Si(110) with a full monolayer of H in on-top sites, band of the Si-H stretch of SiH bonded to three Si (the lower in wavenumber of 2 such; one mode per cell) at the reacting site after the step Si-H* + SiMe3(NMe2) → Si-SiMe3* + HNMe2, cell area 1.3 nm²
functional: rev-vdW-DF2
remark: the product may have lower forms
harmonic wavenumber: 2099 cm-1

low-cristobalite SiO2(101) (single-silanol coverage: 4.9 nm⁻²), band of the twist of CH2 bonded to C and Si (mixed with the rock of CH3 bonded to C; the higher in wavenumber of 2 such; one mode per cell) at the reacting site after the step O-H* + Si(nPr)Cl3 → O-Si(nPr)Cl2* + HCl, cell area 1.6 nm²
functional: rev-vdW-DF2
remark: such values missed their lab check in r2SCAN+rVV10; the product may have lower forms
harmonic wavenumber: 1195 cm-1

β-Si3N4(0001) with 6.0 NH2/nm² and 6.0 NH/nm², band of the torsion of NH2 bonded to N (mixed with the skeletal bend at Mo bonded to four F and two N; one mode per cell) at the reacting site after the step N-MoF5* + N2H4 → N-MoF4(NHNH2)* + HF (earlier: MoF6 binds at N-H and loses F as HF; one surface proton had also moved), cell area 1.5 nm²
functional: rev-vdW-DF2
remark: such values missed their lab check in r2SCAN+rVV10; the product may have lower forms; less sure, as it couples to atoms that were held
harmonic wavenumber: 291 cm-1

α-Al2O3, silicon–carbon complex (SiAl–CO), charge -3, C1 symmetry, local vibrational mode: the 2nd highest of 2
functional: RPBE at r2SCAN's lattice
remark: its lab check passed, but had no case like this
harmonic wavenumber: 959 cm-1

Ge, interstitial hydrogen atom (H_i), at the measured lattice, charge -1, C3v symmetry, local vibrational mode: the highest of 2, mainly a stretch of Ge-H
functional: RPBE
remark: the cell may be too small
harmonic wavenumber (64-site cell, one k-point): 1353 cm-1

gaseous BHF, name: fluorohydridoboron
functional: ωB97X-D3(BJ)
harmonic wavenumber (mode 1 of 3 in ascending order): 1003 cm-1
harmonic wavenumber (mode 2 of 3 in ascending order): 1334 cm-1
harmonic wavenumber (mode 3 of 3 in ascending order): 2539 cm-1

baddeleyite-type HfO2, silicon–barium complex (SiHf–BaHf), charge -2, C1 symmetry, local vibrational mode: the 2nd highest of 2, mainly a stretch of O-Si
functional: HSE06 at r2SCAN's lattice
remark: its lab check passed, but had no case like this
harmonic wavenumber: 880 cm-1

hydroxylated WZ ZnO(10-10) (per nm²: 3.0 terminal OH, 3.0 μ-OH, 3.0 H2O), band of the Zn-O stretch of OH bonded to Zn (mixed with the torsion of OH bonded to Zn; 4 modes per cell), cell area 1.3 nm²
functional: r2SCAN+rVV10
remark: such values missed their lab check in r2SCAN+rVV10
harmonic wavenumber (intensity-weighted mean): 482 cm-1
harmonic wavenumber with D in place of H: 465 cm-1